DFT results

formula	space group	method	result
marcasite-type MnSb2	-	r2SCAN	C11 106 GPa; C12 33.3 GPa; C13 49.7 GPa; C22 122 GPa; C23 33.3 GPa; C33 56.0 GPa
orthorhombic La2Al3Sn3	Pmmm, No. 47	r2SCAN	C44 34.3 GPa; C55 33.7 GPa; C66 36.9 GPa
hexagonal EuHg3	P63/mmc, No. 194	r2SCAN	C11 56.8 GPa; C12 34.2 GPa; C13 31.1 GPa; C33 71.3 GPa; C44 12.6 GPa
orthorhombic La5Au2C2	Pbam, No. 55	r2SCAN	C11 56.9 GPa; C12 39.8 GPa; C13 39.9 GPa; C22 76.3 GPa; C23 37.0 GPa; C33 96.5 GPa
tetragonal La2Pd3PtGe4	P-4m2, No. 115	r2SCAN	C11 181 GPa; C12 64.4 GPa; C13 109 GPa; C33 164 GPa; C44 49.1 GPa; C66 20.7 GPa
Nb3Bi	Pm-3n	r2SCAN	C11 304 GPa; C12 100 GPa; C44 54.1 GPa
monoclinic LiB5O7(OH)2	P21/c, No. 14	r2SCAN	C11 48.6 GPa; C12 27.5 GPa; C13 36.7 GPa; C22 39.3 GPa; C23 5.6 GPa; C33 87.1 GPa
Y2HfN3	Immm	r2SCAN	C11 406 GPa; C12 92.9 GPa; C13 115 GPa; C22 412 GPa; C23 94.9 GPa; C33 402 GPa
monoclinic BaLaMnTe4	P21/m, No. 11	r2SCAN+rVV10	C46 -1.9 GPa
HfSbAs	P4/nmm	r2SCAN	C11 167 GPa; C12 86.9 GPa; C13 58.7 GPa; C33 214 GPa; C44 34.0 GPa; C66 83.8 GPa
triclinic C6H6KNaO7	P-1, No. 2	r2SCAN+rVV10	C24 8.8 GPa; C25 6.8 GPa; C26 9.3 GPa; C34 10.9 GPa; C35 6.9 GPa; C36 9.5 GPa
orthorhombic LaSc2Ge4	Immm, No. 71	r2SCAN	C44 30.4 GPa; C55 31.4 GPa; C66 66.6 GPa
orthorhombic CaMgAuAl	Cmc21, No. 36	r2SCAN	C44 21.2 GPa; C55 55.1 GPa; C66 32.8 GPa
monoclinic Zn2MnTeO6	C2/c, No. 15	r2SCAN+U	C11 206 GPa; C12 98.2 GPa; C13 102 GPa; C22 249 GPa; C23 111 GPa; C33 255 GPa
monoclinic Rb3LaY2Te6	C2/m, No. 12	r2SCAN+rVV10	C46 9.3 GPa
orthorhombic Co3V2O8	Cmc21, No. 36	r2SCAN+U	C44 56.5 GPa; C55 66.5 GPa; C66 57.1 GPa
cubic Mg2PdAg	Fm-3m, No. 225	r2SCAN	C11 107 GPa; C12 76.4 GPa; C44 55.2 GPa
Heusler TbAg2In	-	r2SCAN	C11 104 GPa; C12 77.8 GPa; C44 45.6 GPa
triclinic GeSi15	P1, No. 1	r2SCAN	C45 4.1 GPa; C46 5.2 GPa; C56 -5.0 GPa
orthorhombic TiNbB4	Immm, No. 71	r2SCAN	C11 650 GPa; C12 90.5 GPa; C13 146 GPa; C22 650 GPa; C23 148 GPa; C33 465 GPa
orthorhombic VRu2Ir	Ama2, No. 40	r2SCAN	C11 572 GPa; C12 195 GPa; C13 182 GPa; C22 521 GPa; C23 189 GPa; C33 540 GPa
K2Li2PaSe4	C2/m	r2SCAN+rVV10	C11 68.6 GPa; C12 14.3 GPa; C13 17.5 GPa; C22 73.4 GPa; C23 17.4 GPa; C33 52.1 GPa
tetragonal SrNiAl4Si2	P4/mmm, No. 123	r2SCAN	C11 176 GPa; C12 44.5 GPa; C13 54.7 GPa; C33 164 GPa; C44 67.2 GPa; C66 56.5 GPa
orthorhombic Sr2YInTe5	Cmc21, No. 36	r2SCAN+rVV10	C44 16.8 GPa; C55 27.0 GPa; C66 17.7 GPa